crystal & space group & functional & result \\
\hline
Rb$_2$Ni(SO$_4$)$_2$·6H$_2$O Tutton salt & - & r2SCAN+U & avg. on-site spring constant k of Rb 35 N/m; avg. on-site spring constant k of Ni 230 N/m; avg. on-site spring constant k of H 258 N/m; avg. on-site spring constant k of S 1227 N/m; avg. on-site spring constant k of O 441 N/m \\
trigonal CaMg$_5$Sb$_4$ & P$\bar{3}$m1 & r2SCAN+rVV10 & avg. on-site spring constant k of Ca 55 N/m; avg. on-site spring constant k of Mg 65 N/m; avg. on-site spring constant k of Sb 95 N/m \\
triclinic C$_{12}$H$_{12}$CdCl$_2$N$_2$O$_2$ & P$\bar{1}$ & r2SCAN+rVV10 & avg. on-site spring constant k of N 600 N/m; avg. on-site spring constant k of H 231 N/m; avg. on-site spring constant k of Cd 90 N/m; avg. on-site spring constant k of C 801 N/m; avg. on-site spring constant k of O 460 N/m; avg. on-site spring constant k of Cl 61 N/m \\
rhombohedral BaCu$_2$Ga & R$\bar{3}$m & r²SCAN & avg. on-site spring constant k of Ba 43 N/m; avg. on-site spring constant k of Cu 81 N/m; avg. on-site spring constant k of Ga 98 N/m \\